Formula	Space group	Theory	ε_1 at 633 nm	Im(ε) at 633 nm
Sc5HfAl4	No. 123	r2SCAN	-0.69	24
ZrRh4Zn2Al	No. 123	r2SCAN	8.9	19
BaCaAu2	P63/mmc	r2SCAN	-5.7	7.9
Ti6Ir5Cu	No. 65	r2SCAN	4.3	20
Sc3Ni4Zn	No. 166	r2SCAN	-2.2	10
Mg2InSn3	No. 123	r2SCAN	-39	27
Ba3In2Sn2	No. 12	r2SCAN	7.8	13
BaSrAl2Ge2	P-3m1	r2SCAN	14	8.9